Computed values

Y_Ti substitutional defect in amorphous Ti42Si8N50, arithmetic mean over sites; r2SCAN (remark: not checked against measurements; a learned potential made the glass); formation energy of the substitutional atom, bulk Y and Ti references 0.27 eV
heavily lutetium-doped β-Ga2O3 (C2/m) with dopants occupying 4.17% of the gallium sites (1.6×10²¹ atoms/cm³), periodic supercell, dopant charge state q = 0, site next to 6 O, undoped r2SCAN cell parameters, site point group m, SOC not included; TASK on r²SCAN geometries (remark: not checked against measurements); host-core-aligned shift of the valence band maximum (VBM) with doping -0.026 eV; spectral weight PKm(k) of the valence band edge state 97 %; Lu share of the VB edge 0.2 %; ΔE_CBM (doped minus undoped, host cores aligned) 0.131 eV; unfolded weight at the conduction band edge Ec 96 %; proportion of the CBM wavefunction residing on Lu 0.9 %
wurtzite ZnO in P63mc, Cu on Zn's site next to Si on Zn's site, charge +2, C1 symmetry, local vibrational mode: the 2nd highest of 4; RPBE at r²SCAN's lattice (remark: its lab check passed, but had no case like this); ν_harm 813 cm⁻¹
aqueous-phase rupture of the Ge–Si linkage in Ge(SiH3)2(OH)-SiH3, a cluster mimicking SiGe, by OH⁻ in the presence of N(CH3)4⁺, reactants plus 3 explicit H2O, preformed etchant complex conc. 1 M, associative mechanism; ωB97M-V/SMD//B3LYP-D4 (remark: this method missed its lab check); Gibbs free energy of the reactant complex relative to the separated reactants at 25 °C 7.6 kJ mol⁻¹; G(TS1) − G(separated reactants) for Ge–O bond formation with H transfer at 25 °C 26.4 kJ mol⁻¹; G(first intermediate, adduct) − G(separated reactants) at 25 °C 19.3 kJ mol⁻¹; free energy of intermediate 2, with the bond cleaved and a new group on the centre, relative to the isolated reactants at 25 °C 70.0 kJ mol⁻¹; free energy of the H-transfer transition state TS3 relative to the isolated reactants at 25 °C 84.2 kJ mol⁻¹; relative Gibbs energy of the post-reaction complex (25 °C, separated reactants as zero) -6.3 kJ mol⁻¹
W in #223, Mn diffusing by the vacancy mechanism, on the W sublattice, in a pair with one W vacancy; RPBE on r²SCAN geometries (remark: the same calculation in r2SCAN missed its lab check on differences between solutes); Q with thermal equilibrium vacancies 6.18 eV; activation energy for diffusion with a frozen-in vacancy concentration 2.71 eV
α-cristobalite SiO2(101) with 4.9 NH2 per nm², band of the rock of NH2 bonded to Si (mixed with the motion of the slab's own bonds; Si-N stretch of NH2 bonded to Si; 4 modes per cell) at the reacting site after the step N-H* + HfCl4 → N-HfCl3* + HCl, 1.6 nm² cell; HSE06-D3(BJ) (remark: not checked against measurements; one of several forms of this termination; the product may have lower forms); IR intensity per cell with the field normal to the surface 100 km/mol
GaN, In–Mn complex (In(Ga)–Mn(Ga)), charge +1, spin 3/2, about C1 symmetry, nucleus: Ga with 4 N at 1.93 to 2.01 Å, 3.18 Å from the atom with the most spin; DD-PBE0 on HSE06 geometries (remark: the isotropic part lacks core polarization); A_iso(⁶⁹Ga) 17.7 MHz; b(⁶⁹Ga) (axial hf term, A∥ = a + 2b) 1.11 MHz
monoclinic HfO2, C–W complex (C(O)–W(Hf)), 0 charge state, on the oxygen site with 3 hafnium neighbors between 2.04 and 2.14 Å; r2SCAN; Bader charge of one O atom 3.2 Å from the defect center (lower value of the 2 types at that distance) -1.35 e; Bader charge of one O atom 3.2 Å from the defect center (higher value of the 2 types at that distance) -1.29 e; q_Bader(Hf) for one atom 3.3 Å from the defect center 2.65 e; q_Bader(O) for one atom 3.3 Å from the defect center -1.32 e; q_Bader(O) for one atom 3.4 Å from the defect center -1.35 e; Bader charge of one O atom 3.6 Å from the defect center (lower value of the 2 types at that distance) -1.35 e
the reaction cyclo[C(CH2CH)CHCHCHCH]* → cyclo[C(CH2C)CHCHCHCH]* + H* on Ir(100); r²SCAN+rVV10//rev-vdW-DF2 (remark: the same calculation in rev-vdW-DF2 missed its lab check); intrinsic activation energy of the surface step, from the adsorbed reactant 0.63 eV
vapor-phase conversion of ScBr3 to Sc(CH3CH(CH3)O)Br2 by protonolysis with CH3CH(CH3)OH (byproduct HBr); collision-limit rate theory on CCSD(T)//ωB97X-D3(BJ) (remark: the same calculation in ωB97M-V missed its lab check on rates; no saddle was found, and the real rate may be far lower; the pair may be trapped as a complex); base-10 logarithm of an upper limit to the limiting high-pressure rate constant k∞ in cm³ molecule⁻¹ s⁻¹ at 100 °C -10.5; base-10 logarithm of an upper limit to the limiting high-pressure rate constant k∞ in cm³ molecule⁻¹ s⁻¹ at 200 °C -10.4; base-10 logarithm of an upper limit to the limiting high-pressure rate constant k∞ in cm³ molecule⁻¹ s⁻¹ at 300 °C -10.4; base-10 logarithm of an upper limit to the limiting high-pressure rate constant k∞ in cm³ molecule⁻¹ s⁻¹ at 400 °C -10.3
amorphous In-Ga-Zn oxide (In:Ga:Zn = 2:3:1), Ga atom (bonded to 5 O at 1.84 to 2.15 Å), defect-free, quenched sample 5; r2SCAN (remark: such values missed their lab check; a learned potential made the glass); nuclear quadrupole coupling constant C_Q of ⁷¹Ga -21.9 MHz; EFG tensor asymmetry 0.43
beta-Si3N4 in P63/m, O on N's site next to Si on N's site, charge -1, spin 1/2, on the N site with 3 Si at a mean 1.74 Å and the N site with 3 Si at a mean 1.74 Å, about C1 symmetry, nucleus: Si with 3 Si at 2.17 to 2.19 Å, part of the defect, 2.54 Å from the atom with the most spin; r²SCAN on HSE06 geometries; ∫(ρ↑ − ρ↓) dV over the atom's Voronoi cell 0.100 electrons